Computed values

Formula & Symmetry & System & Functional & Theoretical band gap [eV] & experiment \\
\hline
orthorhombic BaO$_6$Cl$_2$ & Fdd2 & (010) slab, 6.7 Å thin film & HSE06 & 7.1 & - \\
tetragonal TaNb$_5$W$_2$ intermetallic & I4/mmm & (100) slab, 6.9 Å thin film & HISS & 0.0 & - \\
orthorhombic SnGe$_3$Se$_3$Te & Amm2 & - & B3LYP & 1.0 & - \\
MnB & Cmcm & (100) surface, 8.7 Å film & LDA & 0.0 & bulk MnB (Pnma): band gap = 0 eV (a metal, no gap) \\